Computed values

Ga-doped a-Ti0.50Si0.50/Si contact (sample 6, dopant on Si site 7 in the film, coordination 7 Ti + 3 Si) by r2SCAN (VASP, unrelaxed, k points: 4) → segregation energy with respect to a bulk site -0.64 eV, change in electron barrier height (ΔΦB,n) 0.02 eV
oxygen left on a one-atom-thick rhodium overlayer on the (0001) face of ruthenium by an exposure of 30 L to O2 at 200 K by kinetic Monte Carlo on BEEF-vdW (VASP) → O adatom coverage 0.34 ML
insertion GeH(NH2) + H3C–SiH3 → H3C–GeH(NH2)–SiH3 by CCSD(T) at the basis limit → barrier to insertion 141.34 kJ/mol, E(products) − E(reactants) -69.81 kJ/mol, singlet-triplet energy gap ΔEST of the attacker 192.41 kJ/mol
Σ9(221) grain boundary in Cu with C in hole 1 and C in hole 3 and O for its roomy atom by r2SCAN (our DFT code, on a learned potential's structure, mesh ang: 32) → average segregation energy per defect -0.83 eV, EGB -1.19 J m-2
S diffusion via the O–Si⁴⁺–S_O path in a-SiO2 (model A, around site 144, ∠Si–O–Si = 174° and 131°) by HSE06 (VASP, on relaxed structures, arrangements: 3, force limit: 0.015, test path: True) → migration barrier 0.12 eV
In substituting for Ge in the amorphous Ti0.50(Si,Ge)0.50 contact film on Si0.5Ge0.5 (site 11 with 4 Ti, 2 Ge and 1 Si neighbors, wide sample 4) by r2SCAN (VASP, relaxed, k points: 3, spin orbit: False) → segregation energy with respect to a bulk site -0.89 eV, change in electron barrier height (ΔΦB,n) 0.01 eV, change in volume relative to the undoped structure 6.26 Å^3
As-doped a-Ti0.62Si0.38/Si contact (sample 2, dopant on Si site 11 in the film, coordination 6 Ti + 2 Si) by r2SCAN → change in volume relative to the undoped structure 1.28 Å^3, residual energy after dopant removal -0.00011 eV, residual volume change after dopant removal (absolute value) 0.049 Å^3
Σ5(210) grain boundary in rhodium with sulfur segregated to interstitial site 1 by r2SCAN → average segregation energy per defect -1.95 eV, EGB -0.46 J m-2, grain boundary excess volume 0.841 Å, specific resistance AR 0.542 fΩ m²
Si⁰–Si²⁺–O pathway for silicon migration (entry 20, Si–Si distance of 2.36 Å and Si–O–Si angle of 139°) in model A of the interface between (001) silicon and SiO2 by HSE06 (VASP, on relaxed structures, hybrid on mesh: True) → defect formation energy E_form, taking the atom in crystalline silicon as the reference 4.15 eV
Ru(20-23) GB with O_i at site 3 by PET-MAD (a learned potential, grain ang: 16) → average segregation energy per defect -0.65 eV, grain boundary excess volume 0.498 Å
atomic oxygen on the V(110) surface by HSE06 (VASP, free layers: 2, layers: 4) → E_ads(O) at 1/4 ML -5.39 eV, ΔΦ at 1/4 ML -0.36 eV
Σ11(113) grain boundary in Ir with N at interstitial site 1 (2-fold supercell) by PET-MAD (a learned potential) → average segregation energy per defect 0.44 eV, EGB 0.73 J m-2, grain boundary excess volume 0.324 Å
atom of sulfur inserted among 1 Hf and 5 Si neighbours in a void of the amorphous Hf0.50Si0.50 contact film on Si (sample no. 4, site no. 3) by r2SCAN (VASP, relaxed) → segregation energy with respect to a bulk site -2.24 eV, change in electron barrier height (ΔΦB,n) -0.108 eV, change in volume relative to the undoped structure 10.3 Å^3
P for Si in plane 1 (site 1, with 4 Si as neighbours) at a contact of amorphous Ti0.33Si0.67 on Si, sample 3 by r2SCAN (our DFT code, unrelaxed, cells: 4) → segregation energy with respect to a bulk site -0.56 eV, change in electron barrier height (ΔΦB,n) -0.406 eV
copper Σ11(113) boundary hosting sulfur in interstitial void no. 2 by r2SCAN → grain boundary excess volume 1.66 Å, specific resistance AR 1.135 fΩ m²
B for Si in plane 1 (site 1, with 2 Ge and 2 Si as neighbours) at a contact of amorphous Ti0.50(Si,Ge)0.50 on Si0.5Ge0.5, sample 13 by r2SCAN (VASP, relaxed) → segregation energy with respect to a bulk site -0.43 eV, change in electron barrier height (ΔΦB,n) 0.05 eV, change in volume relative to the undoped structure -11.2 Å^3
P-doped a-Ni0.50Si0.50/Si contact sample 2 (dopant on Si site 3, layer 1, coordination: 2 Ni + 2 Si) by r2SCAN (VASP, unrelaxed, k points: 2) → segregation energy with respect to a bulk site -0.55 eV, change in electron barrier height (ΔΦB,n) -0.280 eV
As dopant occupying Si site 2 in layer 5 of an amorphous Ni0.50(Si,Ge)0.50 contact to Si0.5Ge0.5 (3 Ge and 1 Si nearest neighbors, sample 4) by r2SCAN → change in volume relative to the undoped structure 3.39 Å^3, residual energy after dopant removal 0.00060 eV, residual volume change after dopant removal (absolute value) 0.039 Å^3
oxygen adlayer on a Fe(ML)/Fe/V(110) stack subjected to -3% strain by the mean of r2SCAN and BEEF-vdW → E_ads(O) at 1/4 ML -2.97 eV, ΔΦ at 1/4 ML 0.45 eV, energy cost of switching the first and second atomic layers with O on the surface 0.00 eV atom⁻¹
B for Si in plane 1 (site 3, with 4 Ti and 2 Si as neighbours) at a contact of amorphous Ti0.50Si0.50 on Si, sample 14 by HSE06 (our DFT code, unrelaxed, k points: 2) → segregation energy with respect to a bulk site -0.37 eV, change in electron barrier height (ΔΦB,n) 0.06 eV
O hopping along O-V(for Si³⁺)-CH2(for O) in amorphous SiO2 with an oxygen vacancy (around 110: Si-O-Si 148° and 155°) by PET-MAD (a learned potential) → migration barrier 0.15 eV
Σ3 (111) twin boundary in iridium with phosphorus replacing the host atom at one spacious site per 2 boundary unit cells by r2SCAN → grain boundary excess volume 1.14 Å, specific resistance AR 0.636 fΩ m²
P hopping along Ge(for Si³⁺)-O-Si³⁺ at a Si(111)/SiO2 interface, model A (across 36: Si-O-Si 152°) by HSE06 (CP2K, on relaxed structures, arrangements: 3, mesh: 1, spin orbit: False) → defect formation energy E_form, taking the atom in crystalline silicon as the reference 2.06 eV
silicon atom jump along the Si⁰–Ge–O pathway, where germanium replaces Si³⁺, in model A of the Si(001)–SiO2 interface (entry 1, with Si–Si length 2.39 Å and Si–O–Si bond angle 118°) by HSE06 (CP2K, on relaxed structures, arrangements: 3, test path: True) → migration barrier 1.21 eV